DFT results

[r2SCAN] K2TlInI4 (Fmmm): magnetization M = 0.00 μB per atom
[HSE06] Rb2Lu3AuO6 (R-3m): E_f = -2.59 eV/atom